Calculated properties

| Crystal | Symmetry | Case | Theory | Remark | Result |
|---|---|---|---|---|---|
| vacant oxygen site near the boundary between amorphous SiO2 and the (010) face of β-phase Ga2O3 | - | 3.1 Å into the amorphous SiO2 from interface 1, at a site bonded to 2 Si, Fermi level at the VBM of β-Ga2O3, against O2 molecules | r2SCAN meta-GGA | one site in one model; a nearby site is lower; a lower state of another sort isn't counted; not checked against measurements | formation energy, charge state +2 2.78 eV; formation energy, charge state +1 4.82 eV |
| a-InGaO (In:Ga = 1:1) | - | O atom (bonded to 2 In and 1 Ga; to 3 In and 1 Ga without the defect; 2.53 Å from the defect) at an O vacancy holding one H (charge +1; as H on metal; the missing O was bonded to 3 In and 1 Ga; nearest metals In at 2.5 Å, In at 2.5 Å, In at 2.7 Å, Ga at 2.7 Å and In at 3.0 Å) | HSE06 on r²SCAN geometries | such values missed their lab check; a learned potential made the glass; includes a lasting rearrangement of the glass | C_Q(¹⁷O) 3.73 MHz |
| gaseous PtO | - | name: platinum monoxide | binary-encounter-Bethe (BEB) theory on G0W0 levels//ωB97X-D3(BJ) | not checked against measurements | total electron ionization cross section at 10 eV 0.0553 Å²; total electron ionization cross section at 12 eV 0.622 Å²; total electron ionization cross section at 15 eV 1.76 Å²; total electron ionization cross section at 20 eV 3.65 Å²; total electron ionization cross section at 30 eV 6.00 Å²; total electron ionization cross section at 50 eV 7.87 Å² |
| amorphous In2O3 | - | In atom (with a share of the trapped electrons; neighbours O at 2.12, 2.15 and 2.22 Å; nearest metal In at 2.82 Å; 1.8 Å from the defect) at an O vacancy with one H 2.6 Å away (charge -1; as H on metal; the missing O was bonded to 4 In; the metals nearest to the vacant site are In at 1.8 Å, In at 2.1 Å, In at 2.3 Å, In at 3.0 Å and In at 3.9 Å) | LAK on r²SCAN geometries | such values missed their lab check, which had only other elements; a learned potential made the glass; it may ionize in a larger cell; metals trap two of the electrons, and in HSE06 such forms are almost never as stable as charge +1 | ¹¹⁵In NMR quadrupolar coupling parameter C_Q -286 MHz; electric-field-gradient (EFG) asymmetry η 0.26 |
| reaction AlH2(Cp)* → AlH(Cp)* + H* on Al-terminated NiAl(100) | - | - | rev-vdW-DF2 | - | Al-H separation at the saddle point for the dissociating bond 2.76 Å; rigid-slab imaginary frequency at the first-order saddle point, given as a positive number 613 1/cm; Q_ads^TS (Bader, net) -3.19 e; zero-point energy correction to the forward activation energy -0.09 eV |
| amorphous SiO2 on amorphous InGaZnO4 | - | In atom (bonded to 5 O at 2.04 to 2.37 Å; 2.9 Å from the defect's centre; 2.2 Å into the amorphous InGaZnO4 from the interface) at a Ga vacancy with added H (charge 0; 2.8 Å into the amorphous InGaZnO4 from the interface) in a stack | PBEsol ΔSCF on HSE06 geometries | atoms' shifts narrowly missed their lab check; one small model of the interface; includes a wider rearrangement of the stack | In 3d BE shift (reference: mean peak position inside the amorphous InGaZnO4, defect absent) 0.41 eV; In 3d core-level shift in the initial-state approximation, relative to the average for atoms inside the amorphous InGaZnO4 in the absence of the defect 0.40 eV; In 3d final-state shift, referenced to the mean peak position in the interior of the pristine amorphous InGaZnO4 0.01 eV |
| sapphire (Al2O3) | - | Ge(Al)–V(Al) center, charge -1, spin 1/2, about C1 symmetry, nucleus: Ge with 6 O at 1.84 to 1.95 Å, part of the defect, 7.94 Å from the atom with the most spin | HSE06 hybrid DFT | - | ⁷³Ge quadrupolar coupling constant -8.23 MHz; EFG asymmetry (Vxx − Vyy)/Vzz 0.14; Voronoi spin population of the atom 0.000 electrons |
| diamond cubic Si | Fd-3m | Ga on Si's site next to Se on Si's site, in its lowest form at each charge | r2SCAN meta-GGA | - | relaxation volume in charge state 0 7.0 Å^3; biaxial strain coefficient of the formation energy, (001) plane, tensile strain positive, charge state q = 0 -54 meV/%; strain sensitivity of the defect formation energy under [110] uniaxial tensile stress, signed minimum over orientations (q = 0) -38 meV/%; strain derivative of the defect formation energy for uniaxial stress along [110] (tensile strain positive), charge state 0, maximum over defect orientations -12 meV/% |
| ordered ZnSe0.25S0.75 | P-43m, No. 215 | point defect Al(i), ordered phase of the alloy | DD-RSH-CAM | the guest may have taken a host atom's site | shortest Al–S bond length, q = +2 2.30 Å; shortest Al–S bond length, q = +1 2.35 Å |
| the reaction Rh(acac)(cod)(g) → Rh(s) + cod(g) + 4/5 Hacac(g) + 3/10 C2H2(g) + 2/5 CO(g) | - | Hacac: acetylacetone (enol), acac: acetylacetonate, cod: 1,5-cyclooctadiene | rev-vdW-DF2 | this method missed its lab check, putting depositions too far uphill | ZPE-uncorrected reaction energy (electronic energies only) 1.33 eV; Gibbs reaction energy at 200 °C, all gases at 1 bar each -0.09 eV; Gibbs reaction energy at 300 °C, all gases at 1 bar each -0.37 eV; Gibbs reaction energy at 400 °C, all gases at 1 bar each -0.64 eV |
| a-InZnO (In:Zn = 1:2) | - | O atom (bonded to 2 In and 2 Zn; 3.58 Å from the defect) at an O vacancy holding two H (charge 0; as two H on metals; the missing O was bonded to 1 In and 3 Zn; nearest metals Zn at 1.8 Å, In at 1.8 Å, Zn at 2.2 Å, Zn at 2.7 Å and In at 3.2 Å) | LAK on r²SCAN geometries | such values missed their lab check; a learned potential made the glass | C_Q(¹⁷O) -3.05 MHz |
| reaction CO2* → CO* + O* on Ir(211) precovered with 7.3 CO per nm² | - | surface cell area 1.09 nm² | harmonic transition-state theory on optB88-vdW//rev-vdW-DF2 | the same calculation in rev-vdW-DF2 missed its lab check on clean surfaces' barriers; the layer has a lower arrangement that the search missed; the barrier may be too high, as the path starts above the reactants' lowest state; counts from the reactant's rearranged layer | log10(reaction probability per collision from the gas) at 300 °C, site blocking by the layer ignored -7.7 |